DFT results

NbTaAsP [Pc, No. 7] / DFT-PBEsol / formation energy -0.86 eV/atom
Zr2CS [R3m, No. 160] / hybrid DFT (HSE06) (remark: doubtful: it includes the strain energy of another functional's geometry) / formation energy -1.54 eV/atom
CuSO4 [I-4, No. 82] / DFT-PBEsol / formation energy -1.11 eV/atom [measured: CuSO4 (orthorhombic, Pnma): formation enthalpy = -769.9 kJ/mol (298 K)]
Pb2SeTe [P4/nmm, No. 129] / DFT-PBEsol / formation energy -0.43 eV/atom
Ta2NbTi3C3 [P3m1] / DFT-PBEsol / formation energy -0.63 eV/atom
Zr4RuAlC2 [P-6m2] / vdW-DF3-opt2 / formation energy -0.63 eV/atom
Zr3Ge3N8 [R-3m, No. 166] / PET-MAD-S 1.6 (machine-learned potential) / formation energy -0.75 eV/atom
Al3GaAs2Sb2 [P3m1, No. 156] / PET-MAD-S 1.6 (machine-learned potential) / formation energy -0.35 eV/atom
V2CuSi [P4/mmm] / AM05 / formation energy -0.32 eV/atom
defect chalcopyrite Ga2CoS4 / DFT (LDA) (remark: doubtful: it includes the strain energy of another functional's geometry) / formation energy -0.56 eV/atom
Au2CsCl2I [P2_1/m, No. 11] / MACE-MPA-0 (machine-learned potential) / formation energy -0.77 eV/atom
Ag2In [Cm] / DFT-PBEsol / formation energy -0.04 eV/atom
LaInO3 [P63/mmc] / SevenNet-0 (machine-learned potential) / formation energy -2.57 eV/atom
AgBa2SbO6 [I4/m, No. 87] / SevenNet-l3i5 (machine-learned potential) / formation energy -1.68 eV/atom
AgZr4Hf [P4/mmm, No. 123] / hybrid DFT (HSE06) / formation energy 0.01 eV/atom
Bi4Te4SeS [P2/m, No. 10] / r²SCAN+D3(BJ) / formation energy -0.35 eV/atom
Co3TaS4 [P-43m, No. 215] / SCAN (remark: not the ground state; doubtful: it includes the strain energy of another functional's geometry) / formation energy -0.60 eV/atom
Ca3Zn2Ga [P4/mmm] / DFT (r2SCAN) / formation energy -0.32 eV/atom
In2ZrHf3 [P-3m1, No. 164] / revTPSS (remark: doubtful: it includes the strain energy of another functional's geometry) / formation energy -0.20 eV/atom
Bi2Al3AgTe2 [P-4m2, No. 115] / PET-MAD-S 1.6 (machine-learned potential) / formation energy -0.21 eV/atom
CuAuYSi2 [I-4m2, No. 119] / hybrid DFT (HSE06) / formation energy -0.64 eV/atom
SnInAu [P4/nmm, No. 129] / DFT-PBEsol / formation energy -0.13 eV/atom
PbSrTl2Br6 [R3, No. 146] / BEEF-vdW / formation energy -1.49 eV/atom
V2TiSrO8 [P-3m1, No. 164] / DFT (r2SCAN) / formation energy -2.95 eV/atom